First-principles data

r2SCAN+rVV10 gives a surface Si atom (bonded to 3 Si, and to V of the adsorbate; 0.1 Å below the adsorbate-free surface's top heavy atom) beside the adsorbed product of the step Si-H* + VOCl3 → Si-VOCl2* + HCl on Si(100)-(2×1), with one H on each dimer atom (coverage 0.85 per nm²) (remark: the product may have lower forms) a shortest bond length Si-Si of 2.35 Å, a longest bond length Si-Si of 2.41 Å and a bond length Si-V (to the adsorbate) of 2.48 Å.